{"formula": "cubic CuGaAl₄O₈", "sg": "No. 216", "case": "Ge on the Al site (Ge_Al), 1/8 substitution", "xc": "LDA", "density of states N(E) averaged over approximately EF ± 0.4 eV [states/eV per atom]": 0.070}